Crystal	System	Functional	Remark	Result
Al on Hf's site in a stack of amorphous HfO2 between TiN(001) electrodes with 5.2 more O per nm²	3.1 Å from the electrode's outer plane at interface 1, in the amorphous HfO2, at a site bonded to 1 N + 7 O, 8.6×10¹³ per cm²	LAK	one site in one model; the defect moves or rebonds away from this site; includes a wider rearrangement of the stack; not checked against measurements	E_f(EF = electrode Fermi level) vs. fcc Al and hcp Hf 1.69 eV
F_O in an MIM capacitor (orthorhombic Hf₀.₅Zr₀.₅O₂ insulator, TiN(111) electrodes)	distance to the outermost electrode plane 1.1 Å, interface 1, neighbours: 3 Ti, 1 Zr, sheet density 6.3×10¹³ cm⁻²	LAK	one site in one model; includes another atom's leaving its site; far spins add noise; not checked against measurements	formation energy with EF at the electrode Fermi level, relative to F₂ and O₂ molecules 0.52 eV